At the RPBE at r2SCAN's lattice level, C_O-Si_Al in alpha-Al2O3 (C1-symmetric defect with net charge -3) shows a C–Si bond length at the defect of 1.708 Å.

At the PBEsol at r2SCAN's lattice level, Ge_Si-C_i in diamond cubic Si in Fd-3m (q = 0, point group Cs) shows a minimum C-Si bond distance at the defect in the 64-site cell with one k-point of 1.752 Å.